First-principles data

N on O's site near the interface of Al2O3 on Al0.25Ga0.75N(0001), 1.7 Å into the amorphous Al2O3 from interface 2, the N face, (000-1), of Al0.25Ga0.75N against Al2O3, at a site bonded to 3 Al by HSE (remark: one site in one model; the defect moves or rebonds away from this site; this method missed its lab check) -> thermodynamic charge-state transition energy (0/-1) from the valence band top of Al0.25Ga0.75N 1.35 eV, depth of the (0/-1) level below the Al0.25Ga0.75N conduction band minimum 2.37 eV, (0/-1) charge transition level above the VBM of amorphous Al2O3 2.24 eV, E_c − E(0/-1), amorphous Al2O3 3.20 eV
Ga-site vacancy close to the interface of Si3N4 on the polar Al0.25Ga0.75N faces, IF 1, metal-face (0001) Al0.25Ga0.75N against Si3N4, depth 3.2 Å in Al0.25Ga0.75N, NN: 4 N by HSE (remark: one site in one model; a metastable level; the defect moves or rebonds away from this site; includes a wider rearrangement of the stack; a broken-symmetry spin state; this method missed its lab check) -> thermodynamic charge-state transition energy (+2/+1) from the valence band top of Al0.25Ga0.75N 0.89 eV, depth of the (+2/+1) level below the Al0.25Ga0.75N conduction band minimum 2.83 eV, (+2/+1) charge transition level above the VBM of amorphous Si3N4 0.11 eV, E_c − E(+2/+1), amorphous Si3N4 4.33 eV
interstitial H near SiO2 on polar Al0.25Ga0.75N faces, 3.4 Å into the Al0.25Ga0.75N from interface 1, the metal face, (0001), of Al0.25Ga0.75N against SiO2, bonded to 1 N at charge +1, bonded to 2 Al + 1 Ga at charge -1 by TASK (remark: one site in one model; its depth differs with its charge; the same calculation in HSE06 missed its lab check) -> thermodynamic charge-state transition energy (+1/-1) from the valence band top of Al0.25Ga0.75N 2.35 eV